Calculated properties

[DFT (r2SCAN)] amorphous In2O3, O atom (bonded to 4 In; 2.87 Å from the defect) at interstitial H (charge -1; as H on metal; nearest metals In at 1.8 Å, In at 2.0 Å, In at 3.1 Å, In at 3.4 Å and In at 3.4 Å) (remark: not checked against measurements; a learned potential made the glass; usually not the lowest form at this charge; includes a lasting rearrangement of the glass; without the cell's charged background, about 0.2 eV higher per unit of positive charge; with the core hole its sign may differ): initial-state contribution to the O 1s binding energy shift from the average over O atoms in the defect-free film = 0.06 eV, change in the atom's initial-state O 1s binding energy on introducing the defect = -0.23 eV
[hybrid DFT (HSE06)] Al–Y co-doped polar o-phase HfO2 (Pca2_1) with Al on 6.25% and Y on 6.25% of cation sites, compensated by vacancies on 3.12% of O sites, stress-free, Hf28Al2Y2O62 SQS supercell, one configuration (remark: not checked against measurements; the polar phase is strongly distorted; the cell is held, and may deform if free): average high-frequency dielectric constant ε_∞ = 4.27
[PBEsol ΔSCF on r²SCAN+rVV10 geometries] α-cristobalite SiO2(101) with 2.4 OSiMe3 and 2.4 OH per nm², O atom (in O4Ru; bonded to Ru, and to Si of the surface) of reacted RuO4 (turned into CH3O4Ru (with CH3 from the slab, on Si)), coverage 0.61 per nm² (remark: its lab check passed, but had no case like this; one of several forms of this termination; other products may be lower): E_B(O 1s) (adsorbate-free surface E_vac = 0, calibrated to one experimental line) = 536.51 eV, E_B(O 1s) − E_B(substrate O 1s) = -0.71 eV
[ωB97M-V//ωB97X-D3(BJ)] gas-phase dissociation TiCl3(StBu)⁻ → TiCl2(StBu) + Cl⁻ (remark: not checked against measurements): ΔE_diss(0 K) = 3.02 eV
[hybrid DFT (HSE06)] InGaZnO4 (space group P2/m), defect pair of the oxygen vacancy and the gallium vacancy, Ga and Zn ordered in rows, charge 0, spin 1/2, on the O site with 2 Ga and 2 Zn at a mean 1.99 Å, about C1 symmetry, nucleus: O with 1 Ga at 1.88 Å and 1 Zn at 1.99 Å, with the most spin: a_iso(¹⁷O) = -46.6 MHz, ¹⁷O anisotropic hfi parameter (A∥ − a)/2 = -124 MHz, ¹⁷O quadrupole coupling constant = -13.5 MHz, nuclear quadrupole coupling asymmetry η = 0.45, atomic spin population (Voronoi partitioning) = 0.823 electrons, spin-up minus spin-down s occupation in the atom's PAW sphere = 0.012 electrons
[r²SCAN-D4//ωB97X-D3(BJ)] gaseous IrH(CO)3, name: tricarbonylhydridoiridium (remark: not checked against measurements): ionization energy without geometry relaxation = 8.77 eV, adiabatic ionization potential = 8.77 eV, E(neutral) − E(anion) with both at the neutral equilibrium geometry = 1.37 eV, EA (adiabatic) = 1.63 eV, negative-ion vertical detachment energy = 1.62 eV
[r²SCAN+rVV10] model native oxide of Cu: Cu2O(100), bridging OH coverage 5.6 per nm², reaction Ru(EtCp)(NC4H4) → Ru(NC4H4)* + EtCp* (Ru(EtCp)(NC4H4) = (ethylcyclopentadienyl)(pyrrolyl)ruthenium), 1.43 nm² periodic slab model: transition-state Bader charge of the reacting Cu atom = 0.69 e, transition-state Bader charge of the reacting O atom = -1.20 e, transition-state Bader charge of the reacting Ru atom = 0.70 e
[ωB97M(2)//PBE0-D3(BJ)] gas-phase reaction Zr(NMe2)3(OCH2CF3) → Zr(NMe2)3 + OCH2CF3 (remark: not checked against measurements): bond dissociation energy at 298 K (as an enthalpy) = 506.0 kJ/mol
[ωB97X-D3(BJ)] intermediate of the gas-phase protolysis Pt(MeCp)(CH3)3 + HCl → Pt(MeCp)(CH3)2Cl + CH4, singlet, of the bonds that change in the reaction only the original Pt-C and the new H-C are present: entropy difference ΔS vs. free reactants (298 K, 1 bar) = -145.7 J/(mol K), r_Pt–H (extra reactant–reactant bond) = 1.91 Å, Mayer bond order (MBO) of the additional Pt–H bond linking the reactants = 0.19, net charge of the first reactant fragment from Hirshfeld population analysis = 0.59 e
[r²SCAN+rVV10] polar orthorhombic (Pca21) Hf0.5Zr0.5O2 with La on 3.12% of the cation sites and Ta on 3.12% of the cation sites, stress-free, one quasi-random Hf15Zr15LaTaO64 cell, single domain, axis 1 the long one and 3 along the polarization as counted from fluorite (remark: not checked against measurements): e33 = -1.66 C/m2, e31 = -1.86 C/m2, e32 = -1.68 C/m2, e15 = -0.26 C/m2, e24 = 0.71 C/m2
[DFT (r2SCAN)] an SnS-type monolayer of SnTe, at -1% biaxial strain, in a form with the polar displacement turned along the zigzag axis, on the polar form's lattice (remark: not checked against measurements): energy relative to the polar phase = 19.96 meV per 4-atom cell
[DFT (r2SCAN)] wurtzite ZnO (space group P63mc), Mg on Zn's site, charge 0, C3v symmetry, local vibrational mode: the highest of 2, 2-fold degenerate, in a phonon gap: fraction of the mode's kinetic energy on a nearby Zn atom (3rd largest contribution among 3 such atoms) = 0.04
[DFT (PBEsol)] single Cu adatom on the W(100) surface (remark: the same calculation in r2SCAN+rVV10 missed its lab check on metal adatoms): adatom adsorption energy, E_ads = E(slab+atom) − E(slab) − E(atom) = -4.313 eV
[PBEsol ΔSCF on r²SCAN+rVV10 geometries] monoclinic HfO2(-111) hydroxylated to 2.3 bridged and 2.3 terminal OH groups/nm², Ru atom (bonded to 7 C) of intact adsorbed tricarbonyl(1,3-cyclohexadiene)ruthenium, coverage = 0.76/nm2 (remark: not checked against measurements; less sure for a transition metal in a compound): core-level Ru 3d5/2 binding-energy shift (relative to Ru bonded to 7 C in gaseous Ru(chd)(CO)3) = -0.24 eV
[rev-vdW-DF2] antiparallel PtS2 homobilayer switching from AbC AcB to AbC BaC stacking by interlayer sliding, out-of-plane pressure of 4 GPa, stacking labeled bottom to top, anions in uppercase (remark: the same calculation in r2SCAN+rVV10 missed its lab check; sensitive to the choice of valence shells): shear DW width (FK model) = 1.97 nm
[transition-state theory on HSE06-D3(BJ)//r²SCAN+rVV10] a-WO3 surface (4.1 OH nm⁻²) representing the native oxide of tungsten, reaction Ru(EtCp)(NC4H4) → RuC11H13N(H)* (in which the surface's O-H bond parts, with what it took from the surface in brackets; Ru(EtCp)(NC4H4) = (ethylcyclopentadienyl)(pyrrolyl)ruthenium), lateral cell area 1.46 nm², under 10 Pa of gas (remark: r2SCAN+rVV10 missed its lab check on sticking probabilities; no saddle was found; one patch of a glass that a learned potential made; the product can fall back, so it assumes a further step that takes 1 s): log10 of net reaction events per site per second at 150 °C, disregarding competing reactions = 4.2, log10 of net reaction events per site per second at 250 °C, disregarding competing reactions = 1.5, log10 of net reaction events per site per second at 350 °C, disregarding competing reactions = -1.1, log10 of net reaction events per site per second at 450 °C, disregarding competing reactions = -3.0
[r²SCAN+rVV10//rev-vdW-DF2] SiH2I2* on Si-terminated CoSi2(111) (remark: the same calculation in rev-vdW-DF2 missed its lab check): adsorption energy E_ads (negative = bound) = -0.53 eV, reaction energy to form it from the gases HI, SiH4 and H2 = -1.94 eV
[HSE06 ΔSCF on r²SCAN+rVV10 geometries] hydroxylated monoclinic ZrO2(-111), with 2.3 terminal OH, 2.3 bridging OH and 2.3 H2O per nm², surface O atom (bonded to 3 Zr; 1.7 Å below the surface's top heavy atom; one of 6 alike) (remark: its lab check passed, but had no case like this): E_B(O 1s) (E_vac = 0, calibrated to one experimental line) = 534.25 eV, E_B(O 1s) − E_B(substrate O 1s) = -0.25 eV
[optB88-vdW//rev-vdW-DF2] reaction Rh(MeCp)(chd)* + O* → Rh(cyclo[CH2CHCHCHCHCH])(MeCp)* + OH* on Rh(211), chd: 1,3-cyclohexadiene (remark: this method puts whole depositions too far uphill; a bond is so stretched that an adsorbate may be little more than its pieces): Δ_rE for separately adsorbed species = -2.18 eV
[ωB97X-D3(BJ)] gaseous MoCp(CO)⁻, quintet, anion of: carbonyl(cyclopentadienyl)molybdenum (remark: a ground state's spin is unsure): Hirshfeld atomic charge of Mo = 0.02 e, q_Hirshfeld(Cp) = -0.50 e, Hirshfeld partial charge on the carbonyl (CO) ligand = -0.51 e, Hirshfeld spin density on Mo = 3.16, cyclopentadienyl ligand spin population from Hirshfeld analysis = 0.36, Hirshfeld spin on the bound CO = 0.48
[DFT (r2SCAN)] (La, Ta):HfO2, antipolar orthorhombic Pbca, La/(all cations) = 6.25%, Ta/(all cations) = 6.25%, stress-free, Hf28La2Ta2O64 SQS supercell, one configuration (remark: not checked against measurements): E − E_Pca2_1 = -14.8 meV per formula unit
[optB88-vdW//rev-vdW-DF2] C2H5(a) → CH3(a) + CH2(a) at the Al-terminated Al3Ta(110) surface (remark: the same calculation in rev-vdW-DF2 missed its lab check): forward barrier E_a,fwd, referenced to the adsorbed reactant = 2.00 eV
[ωB97M-V/C-PCM//B3LYP-D4] H2PO4⁻-assisted hydrolysis of the Si–O bond in SiF3-OSiH3 (SiO2 cluster model) in aqueous solution, 3 additional explicit H₂O, etchant at 1 mol L⁻¹, associative reaction path (remark: this method missed its lab check): relative free energy of the product complex (PC) at 25 °C, with the sum of the isolated reactants set to zero = 11.5 kJ/mol
[hybrid DFT (HSE06)] InAl7N8 (space group Cm), molybdenum atom occupying an aluminum lattice site, alloy with ordered site occupancy, 4b crystallographic site with 4 adjacent nitrogen atoms, 1.90 Å away on average: zero-phonon line (ZPL) for electron capture at q = +2 = 2.96 eV, lattice relaxation energy for electron capture by the +2 charge state = 0.71 eV, avg. phonon energy (e⁻ capture at q = +2) = 94 meV, lower bound on the electron–phonon coupling strength (Huang–Rhys S) for electron capture at defect charge +2 = 7.6, classical barrier height E_b for radiationless electron capture at defect charge +2 = 1.77 eV, peak emission energy E_em for electron capture at charge +2 (if radiative) = 2.25 eV
[ωB97X-D3(BJ)] gaseous AlEt3⁺, doublet, cation of: triethylaluminium: shortest distance from the central aluminum atom to a ligand carbon atom = 1.931 Å, max. central atom-ligand distance d(Al-C) = 2.213 Å, smallest C–Al–C bond angle = 106 °, maximum C-Al-C angle = 145 °
[RPA+rSE@PBEsol//r²SCAN+rVV10] RuCp2 adsorbed on fluorinated α-Al2O3(0001), with 15.3 bridging F per nm², undissociated, 0.73 molecules/nm² (remark: not checked against measurements): adsorption energy (negative if bound) = -0.36 eV
[r²SCAN+rVV10] NMe3 adsorbed on TiN(111), with a full layer of NH in the places of the next N, undissociated, 1.08 molecules/nm² (remark: an idealized termination): total Bader charge summed over the adsorbate atoms, net of nuclear charge = 0.03 e, ΔΦ = -0.32 eV
[r²SCAN-D4//ωB97X-D3(BJ)] gas-phase dissociative electron attachment e⁻ + InMe(iBu) → InMe + iBu⁻ (remark: not checked against measurements): minimum energy thermochemically required for the reaction at 0 K = 1.01 eV
[CCSD(T)//ωB97X-D3(BJ)] the gas-phase dissociation PH2(SiMe3) → PH2 + SiMe3 (remark: not checked against measurements): bond strength (BDE, 0 K) = 3.21 eV
[rev-vdW-DF2] Si(111), with one H on each top Si atom, ordered monolayer of the alkyne C8H6 (Si-H* + R-C≡CH → Si-CH=CHR*, R = phenyl), 5.21 molecules per nm², 2 per cell (remark: this kind of calculation missed its lab check; such tilts were far too large): average tail tilt angle from the surface normal = 12 °
[TASK] an O vacancy near the interface of Al2O3 on 4H-SiC(0001), 1.8 Å into the amorphous Al2O3 from interface 2, the C face, (000-1), of 4H-SiC against Al2O3, at a site bonded to 3 Al (remark: one site in one model; includes a wider rearrangement of the stack; not converged with the cell's size; a lower structure may be missing; the same calculation in HSE06 missed its lab check): effective Hubbard correlation energy U of the defect at charge +1 = 0.07 eV
[hybrid DFT (HSE06)] beta-Ga2O3 (space group C2/m), migration of the argon interstitial, path: the lowest for long-range travel along one line, charge 0 (remark: not checked against measurements): E_m = 0.32 eV, pressure derivative of the migration barrier, dE_m/dP = 0.5 Å³, slope of migration energy vs. tensile biaxial strain in the (001) plane = -10 meV/%, dE_m/dε (uniaxial stress ∥ [100], tensile ε > 0) = 2 meV/%